Task: estimate the HSE06 result for FeIn2Zr6 (#189).
Answer: calculated electronic band gap 0.00 eV

Task: estimate the r2SCAN result for GeMg6O8 (#225).
Answer: calculated electronic band gap 5.14 eV

Task: estimate the OFR2 result for Mo2NiPtTi8 (#139).
Answer: calculated electronic band gap 0.00 eV

Q: What does rVV10 give for monoclinic NbTe2 (C2/m)?
A: The calculated electronic band gap is 0.00 eV.
Experimentally, NbTe2 (C2/m) has a band gap of 0 eV (a metal, no gap).